With r2SCAN meta-GGA, we obtain for the neutral Mn_{Rh} defect in tetragonal TaMnIrRh [I-4m2] (32 atoms/cell) (remark: doubtful: it relaxed to a cell whose proportions differ from the given one's by over 8%) an average DOS within approximately ±0.4 eV of the Fermi level of 0.524 states/eV per atom, a spin polarisation near the Fermi level of -6.90 %, a M_tot per cell of 2.872 μ_B and a maximum local spin moment of 4.035 μ_B. With GGA-PBEsol, we obtain for the Fe_{Sn} defect in A15 Nb3Sn (site fraction 1/8) an average DOS within approximately ±0.4 eV of the Fermi level of 1.082 states/eV per atom, a M_tot per cell of 0.062 μ_B and a spin polarisation near the Fermi level of 4.66 %.